Within r2SCAN+rVV10+SOC, a neutral missing lead atom (site 2 of 4) in Pb7SnSe8 in P-1 (32-atom cell, chemical potentials of the pure elements) (remark: doubtful: it includes the strain energy of another functional's geometry) is found to have a formation energy of 1.51 eV.
Within r2SCAN+rVV10, a neutral missing gallium atom in V2CoGa in P4/mmm (32-atom cell, chemical potentials of the pure elements) is found to have a formation energy of 3.38 eV.
Within HSE06, a neutral missing palladium atom in PdAu3Al in C2/m (30-atom cell, chemical potentials of the pure elements) (remark: doubtful: it includes the strain energy of another functional's geometry) is found to have a formation energy of 1.68 eV.
Neutral titanium on the tantalum site in Ti6Ta2Mo in P-3 (27-atom cell, chemical potentials of the pure elements) was studied in MS-PBEl (remark: doubtful: it includes the strain energy of another functional's geometry), where its formation energy equals -0.20 eV.
Within PBEsol, neutral selenium on the tellurium site in ordered PbSe0.75Te0.25 in I4/mmm (32-atom cell, chemical potentials of the pure elements) is found to have a formation energy of -0.51 eV.
Within r2SCAN, a neutral missing oxygen atom in Sr2PtNiO6 in R-3 (40-atom cell, chemical potentials of the pure elements) is found to have a formation energy of 1.29 eV.
A neutral O interstitial in Ca2PbI6 in P-31m (27-atom cell, from the pure elements) was studied in LDA (remark: doubtful: it includes the strain energy of another functional's geometry), where its formation energy equals -1.03 eV.
A neutral native silicon interstitial in SiP in P-3m1 (36-site supercell, μ_P at the P-rich limit) was studied in r2SCAN+D3(BJ), where its formation energy equals 3.32 eV.
Within HSE06, a neutral missing silver atom in NiAgCu6 in Pm (32-atom cell, chemical potentials of the pure elements) (remark: doubtful: it includes the strain energy of another functional's geometry) is found to have a formation energy of 0.35 eV.
Neutral boron at an interstitial site in Ba2Pt3ZnSi4 in P-4m2 (30-atom cell, chemical potentials of the pure elements) was studied in GAM (remark: doubtful: it includes the strain energy of another functional's geometry), where its formation energy equals 1.70 eV.
A neutral missing tantalum atom (site 1 of 2) in Ti2CrTa3C6 in C2/m (24-atom cell, chemical potentials of the pure elements) was studied in vdW-DF-cx (remark: doubtful: it includes the strain energy of another functional's geometry), where its formation energy equals 6.00 eV.
Neutral tungsten on the molybdenum site (next to 2 Mo, 4 Ta and 2 W) in TaWMo2 in Imm2 (36-atom cell, chemical potentials of the pure elements) was studied in r2SCAN, where its formation energy equals 0.11 eV.
Within r2SCAN, a neutral missing tellurium atom (site 2 of 2) in Ge3SSeTe in P1 (36-atom cell, chemical potentials of the pure elements) is found to have a formation energy of 1.28 eV.
Within r2SCAN+D3(BJ)-ATM, a neutral missing gallium atom (next to 3 As and 1 Sb) in In5Ga2As3Sb4 in Cm (42-atom cell, chemical potentials of the pure elements) (remark: doubtful) is found to have a formation energy of 2.23 eV.
Within PBEsol, a neutral Fe vacancy in BaEuFe2O5 in P4/mmm (36-atom cell, from the pure elements) (remark: not the ground state) is found to have a formation energy of 0.99 eV.
A neutral missing nickel atom (5-fold site) in Sr2CuNi3Sb4 in P-4m2 (30-atom cell, chemical potentials of the pure elements) was studied in HSE06 (remark: doubtful: it includes the strain energy of another functional's geometry), where its formation energy equals 0.64 eV.
A neutral missing oxygen atom (6-fold site) in Sr6NbO8 in Fm-3m (30-atom cell, chemical potentials of the pure elements) was studied in r2SCAN, where its formation energy equals 7.11 eV.
Within PBEsol, a neutral native zinc interstitial in Pt4AuZn10 in C2/m (45-atom cell, chemical potentials of the pure elements) is found to have a formation energy of -0.81 eV.
Within r2SCAN+D4, a neutral missing chlorine atom (6-fold site) in Cs3CdCl5 in I4/mcm (36-atom cell, chemical potentials of the pure elements) (remark: doubtful: it includes the strain energy of another functional's geometry) is found to have a formation energy of 3.57 eV.
Neutral sulfur on the lead site (site 3 of 3) in PbCdS2 in P1 (24-atom cell, chemical potentials of the pure elements) was studied in TM (remark: doubtful: it includes the strain energy of another functional's geometry), where its formation energy equals 1.99 eV.
Neutral platinum on the bromine site in Cs2PtCl2Br2 in Pmm2 (28-atom cell, chemical potentials of the pure elements) was studied in r2SCAN, where its formation energy equals 4.97 eV.
Within r2SCAN, a neutral Ru-on-Hf antisite in Sc2HfRu3 in P-3m1 (36-atom cell, from the pure elements) is found to have a formation energy of 2.42 eV.
Neutral zinc on the silver site in BaAgZn2 in R-3m (32-atom cell, chemical potentials of the pure elements) was studied in WC (remark: doubtful: it includes the strain energy of another functional's geometry), where its formation energy equals 0.11 eV.
Within PBEsol, a neutral missing aluminum atom (3-fold site) in LuAl3C3 in P63/mmc (56-atom cell, chemical potentials of the pure elements) is found to have a formation energy of 5.46 eV.